Calculated properties

## GeSi6 (Cm), neutral antisite Si on the Ge sublattice (SiGe) (site 2 of 2), 42-atom cell, Si-rich
rSCAN results
remark: doubtful: it includes the strain energy of another functional's geometry
ΔEf: -0.01 eV

## MoSi2-type Ti2Zn
RPBE results
remark: doubtful: it includes the strain energy of another functional's geometry
formation energy per atom: -0.15 eV per atom